DFT results

According to r²SCAN, the (111) surface plane of gadolinium zirconate (Gd2Zr2O7) [Fd-3m, no. 227] (remark: may be polar) has a γ_surf of 1.5 J/m².
According to r2SCAN+rVV10, Mg3PdCu [P213, no. 198] has a bulk modulus B_0 of 79 GPa.
According to HSE06, as a correction to r2SCAN+rVV10, the (010) surface of MnWO4 [P2/c] has an IP (HSE06) of 6.26 eV and an EA (HSE06, most stable surface) of 3.20 eV.
According to r2SCAN+rVV10, harmonic, La2CoGaO6 [Pmma, no. 51] has a lowest Γ-point optical phonon frequency (r2SCAN, negative if imaginary) of 19 cm⁻¹, a r2SCAN wavenumber of the highest optical mode at Γ excluding the non-analytical term of 750 cm⁻¹, a r2SCAN frequency of the softest cell-doubling mode (imaginary shown as negative) of 22 cm⁻¹, a max. imag. phonon freq. (r2SCAN, listed as negative, 0 if none) of 0 cm⁻¹, a maximum phonon energy ħω_max (r²SCAN) of 751 cm⁻¹ and a mean vibrational frequency from the r²SCAN functional of 333 cm⁻¹.
According to r2SCAN+rVV10, Ge3TeSe2 [C2/m, no. 12] has a net spin moment of 0.0 Bohr magnetons per atom.
At the r²SCAN level, SrCu2O4 [P4/mnc, no. 128] shows a ρ of 4.73 g cm⁻³, an energy above the lowest-energy combination of other phases of 88 meV per atom and a cohesive energy of 4.37 eV atom⁻¹.
When CuAlSe2 (I-42d) is measured, the band gap is 2.67 eV (chalcopyrite, 298 K). At the DD-r2SCANH with spin-orbit coupling level, chalcopyrite CuAlSe2 [I-42d] shows a calculated energy band gap of 2.5 eV.
At the r2SCAN+rVV10 level, Pd2SnAs [P21/c, no. 14] shows a bulk modulus B_0 of 119 GPa.